Calculated properties

Within DD-PBE0 + transition-state theory with r2SCAN prefactors, V_O defect in amorphous InGaZnO4 generated with a cooling rate of 270 K/ps (simulation cell of 168 atoms, sample ID 4) (remark: a learned potential made the glass; not checked against measurements; corrected for the glass's own relaxation) is found to have a common logarithm of the defect's diffusion coefficient in cm² s⁻¹, charge state +2, 100 °C of -26.0, a common logarithm of the defect's diffusion coefficient in cm² s⁻¹, charge state +2, 200 °C of -20.8, a common logarithm of the defect's diffusion coefficient in cm² s⁻¹, charge state +2, 300 °C of -17.4 and a common logarithm of the defect's diffusion coefficient in cm² s⁻¹, charge state +2, 400 °C of -15.0.